According to r2SCAN+rVV10, NaHCl2 (R-3m) has a magnetic moment of 0.0 Bohr magnetons per atom.
At the r²SCAN level, Sc2B2S (P-6m2) shows a magnetic moment of 0.0 Bohr magnetons per atom.
According to phonons alone in r2SCAN, at 300 K, CaAu5 (F-43m) has a mean free path of conduction electrons at 300 K with the r2SCAN meta-GGA of 6.9 nm.
At the r²SCAN level, TiZnAl6 intermetallic (P4/mmm) shows a magnetic moment of 0.0 Bohr magnetons per atom.
At the r²SCAN level, Hf2B2C (R-3m) shows a r2SCAN electron-phonon resistivity at 300 K in the lowest-resistivity direction of 6.93 μΩ-cm, a maximum-to-minimum directional resistivity ratio from the r²SCAN functional of 1.11, a Ziman resistivity ρe-ph at T = 77 K (r²SCAN) of 0.57 μΩ-cm, a phonon-limited (1/ρ)(dρ/dT) at T = 300 K of 0.513 % per K, a r2SCAN Drude scattering time τ at 300 K of 34.3 fs and a r2SCAN plasma frequency of 4.38 eV.
According to HSE, HgGa2Te2 (mercury gallium telluride) (P-6m2) has a calculated band gap Eg of 1.0 eV.
According to r2SCAN+U, a (0001) slab of NiPtCr2O6 (nickel platinum chromium oxide) (R3) has a surface energy per unit area of 1.6 J/m^2.
According to Ziman's formula (on r2SCAN's electron-phonon coupling, with PBEsol's spin-orbit correction), Mg4Ta3Au5 intermetallic (P4/mmm) (spin-orbit: if heavy) has a temperature coefficient of the phonon-limited resistivity at 300 K (r2SCAN, with any spin-orbit correction) of 0.345 % per K.
According to r²SCAN, Zr3TiSbTe3 (P-6m2) has a compression modulus of 89 GPa.
According to r²SCAN, Rh2Zn3 intermetallic (I4/mmm) has a density ρ of 9.98 g/cm³, an energy above the convex hull of competing phases of 38 meV atom⁻¹, a cohesive energy (E_coh) of 3.47 eV per atom and a density of states at the Fermi level of 0.32 per eV per atom.
According to r2SCAN+U, CsTi2V3O12 (cesium titanium vanadium oxide) (R-3c) (temperature: 300) has a maximum directional κL at 300 K from the r2SCAN+U phonon Boltzmann transport equation of 1.81 W/(m K), a r2SCAN+U BTE mean phonon thermal conductivity at 300 K neglecting phonon-isotope scattering of 1.59 W/(m K), a 4-phonon to total scattering rate ratio τ_4ph⁻¹/τ_tot⁻¹ for heat-carrying modes (phonon BTE, r2SCAN+U, 300 K) of 22.6 %, a phonon mean free path at 50% cumulative lattice thermal conductivity at 300 K (BTE, r2SCAN+U) of 1.8 nm, a lattice thermal conductivity along the a axis at 300 K from the Boltzmann transport equation with r2SCAN+U of 1.48 W/(m K) and a b-axis κL at 300 K from the phonon BTE with r2SCAN+U of 1.48 W/(m K).
At the r²SCAN level, Zr3Zn (P4/nmm) (spin-orbit: if heavy) shows an ω_log (r2SCAN, with any SOC correction) of 11.7 meV, a r2SCAN London penetration depth λL in the clean limit, including any SOC correction of 67 nm, a ξ0 (clean limit, r2SCAN + any SOC correction) of 60 nm, a r2SCAN pairing gap variation over the Fermi surface, with spin-orbit correction if any of 30 % and a λep⟨(ħω)²⟩ in r²SCAN, including any correction for spin–orbit coupling of 159 meV².